Cu3Ni (Pm-3m), constrained to the NiPt3 lattice by PBEsol → largest single-site spin moment (m_max) 0.000 μB
VYOSe2 (C2/m), at 2.5 gigapascals by HSE06 → largest single-site spin moment (m_max) 1.898 μB
RuNaF6 (R-3), +0.5% (0001) biaxial strain by r²SCAN+rVV10 → largest single-site spin moment (m_max) 2.188 μB
α-oxygen (O) by r²SCAN+D3(BJ) → largest single-site spin moment (m_max) 0.660 μB
BiNiRbF6 (P3) by PBEsol0 → largest single-site spin moment (m_max) 1.780 μB
Ga2Fe2S5 (P-3m1) by r²SCAN+rVV10 (remark: not the ground state) → largest single-site spin moment (m_max) 3.562 μB
CoLa6O12 (R-3) by r²SCAN → largest single-site spin moment (m_max) 1.967 μB
Na2AuCoO4 (Cm) by HSE12s → largest single-site spin moment (m_max) 1.844 μB
K2MnCl4Br2 (I4/mmm), -1.2% biaxial strain in the (001) plane by r²SCAN+rVV10 → largest single-site spin moment (m_max) 3.118 μB
TbTlSe2 (R-3m) by r²SCAN → largest single-site spin moment (m_max) 5.943 μB
Mo2VS3Se3 (P3m1) by HISS (remark: doubtful) → largest single-site spin moment (m_max) 1.807 μB
NiMgO2 (I4_1/amd), +2% biaxial strain in (001), no Poisson relaxation by OFR2 (remark: not the ground state) → largest single-site spin moment (m_max) 1.621 μB
Sr2MnO2Cl2 (I4/mmm), +1.6% uniaxial strain along [001], other dimensions held by HSE06 → largest single-site spin moment (m_max) 4.298 μB, energy relative to the unstrained structure 0.931 meV/atom, longitudinal stress in uniaxial tension (+) or compression (−) 0.930 GPa
Ag3Ni2 (R-3m) by LDA (remark: doubtful) → largest single-site spin moment (m_max) 0.212 μB
Fe2LuLaO6 (R32) by HSE06 → largest single-site spin moment (m_max) 4.177 μB
VSc3O4Br4 (Fmm2), at 1.5 gigapascals by rev-vdW-DF2+U → largest single-site spin moment (m_max) 1.909 μB